Relaxed structures from a DFT study of WOCl3 adsorbed on Si-terminated tetragonal WSi2(112) precovered with 12.1 O per nm²

They can include metastable forms and reference structures, such as a clean host or a free molecule. Learned potentials proposed many of the starting structures, and made any amorphous part.

A slab (Cl3O16Si60W25), relaxed in rev-vdW-DF2 with the first 48 atoms held:
104
Lattice="12.8777 0 0 -3.2607 9.6582 0 0 0 25" pbc="T T F"
Si 3.079 3.092 6
Si 9.518 3.092 6
Si -0.154 6.311 6
Si 6.285 6.311 6
Si 3.051 9.531 6
Si 9.49 9.531 6
Si 5.51 2.3 6.67
Si 11.949 2.3 6.67
Si 2.276 5.519 6.67
Si 8.715 5.519 6.67
Si -0.957 8.739 6.67
Si 5.482 8.739 6.67
W 1.479 1.485 7.322
W 7.918 1.485 7.322
W 4.685 4.705 7.322
W 11.124 4.705 7.322
W 1.451 7.924 7.322
W 7.89 7.924 7.322
Si 3.887 0.671 7.973
Si 10.326 0.671 7.973
Si 0.654 3.89 7.973
Si 7.093 3.89 7.973
Si 3.86 7.109 7.973
Si 10.299 7.109 7.973
Si 3.085 3.098 8.643
Si 9.524 3.098 8.643
Si -0.148 6.317 8.643
Si 6.29 6.317 8.643
Si 3.057 9.537 8.643
Si 9.496 9.537 8.643
W 5.493 2.283 9.294
W 11.932 2.283 9.294
W 2.26 5.503 9.294
W 8.699 5.503 9.294
W -0.973 8.722 9.294
W 5.465 8.722 9.294
Si 1.462 1.468 9.946
Si 7.901 1.468 9.946
Si 4.668 4.688 9.946
Si 11.107 4.688 9.946
Si 1.435 7.907 9.946
Si 7.874 7.907 9.946
Si 3.893 0.676 10.616
Si 10.332 0.676 10.616
Si 0.66 3.896 10.616
Si 7.099 3.896 10.616
Si 3.866 7.115 10.616
Si 10.304 7.115 10.616
W 9.516 3.101 11.219
W -0.134 6.307 11.177
W 6.253 6.288 11.22
W 3.061 9.543 11.201
W 3.092 3.07 11.293
W 9.456 9.535 11.257
Si 5.556 2.268 11.932
Si 8.738 5.518 12.019
Si 5.429 8.714 11.995
Si -0.968 8.764 11.97
Si 2.163 5.563 12.083
Si 11.847 2.258 12.15
Si 1.484 1.457 12.532
Si 8.011 1.591 12.556
Si 4.697 4.706 12.555
Si 11.245 4.746 12.554
Si 1.563 8.014 12.555
Si 7.979 7.926 12.739
W 10.408 7.096 13.078
W 3.904 0.673 13.169
W 7.075 3.948 13.208
W 10.209 0.682 13.278
W 0.701 3.852 13.262
W 3.895 7.112 13.265
Si 6.411 6.413 13.755
Si 3.138 3.282 13.889
O -0.597 7.024 14.34
O 5.799 0.767 14.653
O 3.465 1.879 14.689
O 8.883 4.162 14.876
Si -0.19 8.591 14.936
Si 6.63 2.206 14.962
O 0.174 2.681 14.961
W 4.906 4.792 15.048
Si -0.43 5.458 14.984
O 3.288 6.04 15.034
O 6.301 9.423 14.956
Si 9.427 2.49 15.098
Si 9.695 5.706 15.079
Si 2.703 8.781 15.069
Si 11.834 1.649 15.162
Si 5.187 8.272 15.222
Si 1.986 4.962 15.324
Si 9.849 8.355 15.275
O 12.245 0.102 15.561
O 8.037 1.872 15.755
O 11.079 5.157 15.828
O 1.247 8.436 15.787
O -1.513 8.809 15.9
O 0.759 5.685 16.129
O 9.171 6.988 16.069
O 10.681 2.32 16.173
O 3.929 8.798 16.188
Cl 5.824 3.195 16.748
Cl 5.817 6.646 16.664
Cl 2.927 4.021 16.962

A slab (Cl3O16Si60W25), relaxed in rev-vdW-DF2 with the first 48 atoms held:
104
Lattice="12.8777 0 0 -3.2607 9.6582 0 0 0 25" pbc="T T F"
Si 3.079 3.092 6
Si 9.518 3.092 6
Si -0.154 6.311 6
Si 6.285 6.311 6
Si 3.051 9.531 6
Si 9.49 9.531 6
Si 5.51 2.3 6.67
Si 11.949 2.3 6.67
Si 2.276 5.519 6.67
Si 8.715 5.519 6.67
Si -0.957 8.739 6.67
Si 5.482 8.739 6.67
W 1.479 1.485 7.322
W 7.918 1.485 7.322
W 4.685 4.705 7.322
W 11.124 4.705 7.322
W 1.451 7.924 7.322
W 7.89 7.924 7.322
Si 3.887 0.671 7.973
Si 10.326 0.671 7.973
Si 0.654 3.89 7.973
Si 7.093 3.89 7.973
Si 3.86 7.109 7.973
Si 10.299 7.109 7.973
Si 3.085 3.098 8.643
Si 9.524 3.098 8.643
Si -0.148 6.317 8.643
Si 6.29 6.317 8.643
Si 3.057 9.537 8.643
Si 9.496 9.537 8.643
W 5.493 2.283 9.294
W 11.932 2.283 9.294
W 2.26 5.503 9.294
W 8.699 5.503 9.294
W -0.973 8.722 9.294
W 5.465 8.722 9.294
Si 1.462 1.468 9.946
Si 7.901 1.468 9.946
Si 4.668 4.688 9.946
Si 11.107 4.688 9.946
Si 1.435 7.907 9.946
Si 7.874 7.907 9.946
Si 3.893 0.676 10.616
Si 10.332 0.676 10.616
Si 0.66 3.896 10.616
Si 7.099 3.896 10.616
Si 3.866 7.115 10.616
Si 10.304 7.115 10.616
W 9.51 3.111 11.202
W -0.129 6.312 11.171
W 6.257 6.287 11.214
W 3.054 9.542 11.197
W 9.466 9.544 11.253
W 3.082 3.029 11.361
Si 5.575 2.259 11.938
Si 11.841 2.32 12.031
Si 8.753 5.537 12.017
Si 5.427 8.721 12.01
Si -0.95 8.76 11.961
Si 2.173 5.579 12.076
Si 4.735 4.704 12.549
Si 8.006 1.602 12.555
Si 11.262 4.744 12.559
Si 1.582 8.008 12.56
Si 1.348 1.369 12.78
Si 8.057 7.944 12.795
W 10.456 7.078 13.098
W 3.912 0.66 13.185
W 10.232 0.706 13.174
W 0.731 3.884 13.195
W 7.114 3.949 13.208
W 3.921 7.106 13.259
Si 6.461 6.424 13.731
Si 3.23 3.29 13.896
O -0.502 6.978 14.311
O 0.633 1.906 14.367
O 5.935 0.79 14.701
O 3.484 1.862 14.69
O 9.032 4.122 14.818
Si 11.976 1.287 14.896
O 6.376 9.409 14.925
Si 6.823 2.197 15.007
Si 9.635 2.459 14.99
W 4.994 4.788 15.045
Si -0.341 5.412 14.979
O 3.366 6.038 15.041
Si -0.117 8.533 14.951
Si 9.798 5.647 15.091
Si 2.8 8.796 15.078
Si 5.271 8.272 15.211
Si 2.079 4.945 15.318
Si 9.943 8.221 15.384
O 9.091 9.589 15.746
O 8.258 1.907 15.779
O 1.34 8.434 15.773
O 11.082 2.35 15.855
O -1.693 5.146 15.857
O -1.402 8.661 15.975
O 0.857 5.683 16.11
O 9.233 6.858 16.128
O 4.025 8.777 16.201
Cl 5.905 6.611 16.644
Cl 5.941 3.178 16.746
Cl 3.023 4.008 16.967

A slab (O15Si60W24), relaxed in rev-vdW-DF2 with the first 48 atoms held:
99
Lattice="12.8777 0 0 -3.2607 9.6582 0 0 0 25" pbc="T T F"
Si 3.079 3.092 6
Si 9.518 3.092 6
Si -0.154 6.311 6
Si 6.285 6.311 6
Si 3.051 9.531 6
Si 9.49 9.531 6
Si 5.51 2.3 6.67
Si 11.949 2.3 6.67
Si 2.276 5.519 6.67
Si 8.715 5.519 6.67
Si -0.957 8.739 6.67
Si 5.482 8.739 6.67
W 1.479 1.485 7.322
W 7.918 1.485 7.322
W 4.685 4.705 7.322
W 11.124 4.705 7.322
W 1.451 7.924 7.322
W 7.89 7.924 7.322
Si 3.887 0.671 7.973
Si 10.326 0.671 7.973
Si 0.654 3.89 7.973
Si 7.093 3.89 7.973
Si 3.86 7.109 7.973
Si 10.299 7.109 7.973
Si 3.085 3.098 8.643
Si 9.524 3.098 8.643
Si -0.148 6.317 8.643
Si 6.29 6.317 8.643
Si 3.057 9.537 8.643
Si 9.496 9.537 8.643
W 5.493 2.283 9.294
W 11.932 2.283 9.294
W 2.26 5.503 9.294
W 8.699 5.503 9.294
W -0.973 8.722 9.294
W 5.465 8.722 9.294
Si 1.462 1.468 9.946
Si 7.901 1.468 9.946
Si 4.668 4.688 9.946
Si 11.107 4.688 9.946
Si 1.435 7.907 9.946
Si 7.874 7.907 9.946
Si 3.893 0.676 10.616
Si 10.332 0.676 10.616
Si 0.66 3.896 10.616
Si 7.099 3.896 10.616
Si 3.866 7.115 10.616
Si 10.304 7.115 10.616
W 9.517 3.101 11.222
W -0.142 6.297 11.166
W 3.055 9.537 11.193
W 3.089 3.089 11.29
W 6.263 6.302 11.283
W 9.471 9.533 11.251
Si 5.558 2.283 11.939
Si 2.148 5.543 11.985
Si 8.756 5.514 12.033
Si -0.954 8.747 11.989
Si 5.425 8.705 11.996
Si 11.84 2.245 12.072
Si 8.031 1.548 12.526
Si 1.515 8.019 12.533
Si 1.554 1.413 12.567
Si 11.246 4.752 12.575
Si 4.772 4.726 12.74
Si 7.983 7.909 12.72
W 10.444 7.083 13.118
W 3.956 0.687 13.189
W 0.662 3.798 13.218
W 7.143 3.9 13.163
W 3.81 7.104 13.195
W 10.231 0.68 13.257
Si 3.068 3.251 13.833
Si 6.464 6.252 13.903
O -0.461 7.045 14.36
Si 2.423 5.495 14.533
O 5.895 0.622 14.661
O 3.713 2.058 14.722
Si 6.728 2.07 14.781
O 0.1 2.696 14.858
Si 5.219 8.25 14.899
O 6.362 9.403 14.94
O 9.107 4.163 15.042
Si -0.154 5.469 14.963
Si -0.086 8.62 14.991
Si 2.783 8.606 15.101
Si 11.836 1.578 15.173
Si 9.468 2.488 15.218
Si 9.953 5.667 15.195
Si 9.967 8.341 15.34
O 12.354 0.082 15.628
O 7.999 1.924 15.823
O 1.309 5.651 15.78
O -1.471 5.19 15.903
O 1.329 8.419 15.87
O -1.405 8.806 15.959
O 4.12 8.547 16.127
O 9.386 6.946 16.158
O 10.73 2.221 16.257
